First-principles data

RPBE on r2SCAN geometries run on Ti2CN (space group I41/amd), Ru on N's site, an ordered alloy (remark: not checked against measurements) finished: dissolution energy of Ru with bulk Ru and N2 as reference states = 7.33 eV
r2SCAN+rVV10 run on (101) surface of α-cristobalite SiO2 with 4.9 Q³ silanols/nm², loss peak (mostly the O-H stretch of weakly hydrogen-bonded OH bonded to Si) in the infrared difference spectrum (after less before, reacting groups only, field normal to the surface, 20 cm-1 line width) of the step O-H* + Ru(EtCp)(dmpd) → O-Ru(EtCp)* + Hdmpd (dmpd = 2,4-dimethylpentadienyl), 1.6 nm² cell (remark: such values missed their lab check in r2SCAN+rVV10; the product may have lower forms) finished: harmonic vibrational wavenumber ν̃ = 3697 cm^-1
CCSD(T)//ωB97X-D3(BJ) run on gas-phase electron-impact dissociative ionization FeH + e⁻ → H⁺ + Fe + 2e⁻ (remark: not checked against measurements; spin-contaminated) finished: thermochemical threshold at 0 K = 15.38 eV
LAK on r2SCAN geometries run on amorphous InGaZnO4 (cooled at 3 K/ps), Ga atom (bonded to 4 O; 2.77 Å from the defect) at an O vacancy holding one H (charge +1; as H on metal; the missing O was bonded to 1 In, 1 Ga and 1 Zn; nearest metals In at 1.7 Å, Ga at 2.1 Å, Zn at 2.2 Å, Zn at 2.8 Å and Ga at 3.0 Å) (remark: such values missed their lab check; a learned potential made the glass) finished: C_Q (e²qQ/h) of ⁷¹Ga = 29.9 MHz
DFT (r2SCAN) run on cubic indium phosphide InP (space group #216), Be_In at the P core of the 30° Shockley partial dislocation, Burgers vector 1/6⟨112⟩, line along ⟨110⟩, glide plane (111), core structure: glide set, with its core atoms paired along the line, one defect per 16.7 Å of line finished: nearest-neighbor distance of Be in bulk, q = -1 = 2.26 angstrom, Löwdin atomic charge on Be in the bulk (q = -1) = 1.37 e
ωB97M-V/SMD//B3LYP-D4 run on second intermediate in the aqueous cleavage of the Ge-N bond of Ge(OH)3-NHGeH3 (a cluster model of germanium oxynitride) by HF2⁻, 3 further explicit waters, etchant at 1 mol/L, associative path; at this point: adduct finished: WBI of the Ge–N bond to the leaving group = 0.44, intrinsic atomic orbital partial charge on the central germanium atom = 1.72 e, q_IAO(leaving N) = -0.85 e
r2SCAN on PBEsol geometries run on RhAl (space group Pm-3m), randomly placed interstitial C atoms, 2.8 per 100 lattice sites (remark: a cell changed shape, which a film might not allow) finished: density of states at the Fermi level = 0.34 states/(eV atom)
LAK + Boltzmann transport with a constant relaxation time run on hexagonal lanthanum titanium germanide LaTiGe3 (space group #194), r2SCAN structure (remark: the same calculation in r2SCAN missed its lab check on Hall coefficients for a constant mean free path; a component's sign depends on the scattering that is assumed) finished: weak-field ordinary Hall coefficient at 295 K with the magnetic field along the a axis = 0.922 ×10⁻¹⁰ m³/C, normal Hall coefficient at 295 K in a weak magnetic field parallel to c (negative for n-type conduction) = -3.25 ×10⁻¹⁰ m³/C, 295 K ordinary Hall coeff. (low field, avg. over directions, − for electrons, + for holes) = -0.470 ×10⁻¹⁰ m³/C
DFT (r2SCAN) run on InP (F-43m) at 6.25% C occupancy of the P site (1.2×10²¹ C atoms per cm³), periodic array of neutral dopants, at the undoped r2SCAN+rVV10 lattice, site symmetry -43m (remark: not checked against measurements) finished: ⟨d_NN⟩ around C = 2.229 angstrom, distance of C from the ideal lattice position = 0.00 angstrom, average nearest-neighbor distance of the replaced atom in the undoped crystal = 2.549 angstrom
RPBE//rev-vdW-DF2 run on decomposition of SiH4* to SiH3* + H* over silicon-terminated C54 TiSi2(111) with additional preadsorbed silicon (8.8 atoms/nm²), 1.36 nm² cell (remark: not checked against measurements) finished: Δ_rE for separately adsorbed species = -0.50 eV
LAK ΔSCF on r2SCAN geometries run on non-crystalline In-Ga oxide of metal composition In:Ga = 1:1, O atom (neighbours Ga at 1.86 Å (which has 4 O), Ga at 1.91 Å (5 O), In at 2.14 Å (5 O); 2.58 Å from the defect) at interstitial H (charge -1; as H on metal; nearest metals In at 1.8 Å, Ga at 2.1 Å, In at 2.3 Å, Ga at 3.3 Å and In at 3.4 Å) (remark: not checked against measurements; a learned potential made the glass; usually not the lowest form at this charge; without the cell's charged background, about 0.2 eV higher per unit of positive charge) finished: core-electron binding energy shift ΔCEBE of O 1s from the O mean in the defect-free film = -0.68 eV
CCSD(T)//ωB97X-D3(BJ) run on the gas-phase dissociative ionization e⁻ + BMe(AsH3) → B(AsH3)⁺ + CH3 + 2 e⁻ (remark: not checked against measurements; a ground state's spin is unsure) finished: thermochemical threshold at 0 K = 10.37 eV